Calculated properties

Formula	Space group	Method	Result
GaAlSe3(11-20) surface	R3m	r2SCAN+rVV10	specific surface energy 0.6 J/m2
TaNi2Te2	Pnma	HSE	computed bandgap 0.0 eV
Ca2Sc2InO2	I4/mmm	r²SCAN	density 4.19 g/cm³; energy above the convex hull of competing phases 171 meV atom⁻¹; crystal binding energy relative to isolated atoms 4.80 eV per atom; total DOS at the Fermi energy 0.35 per eV per atom
barium disilicate	Pnma	G₀W₀@r2SCAN	computed Eg (G0W0) 8.06 eV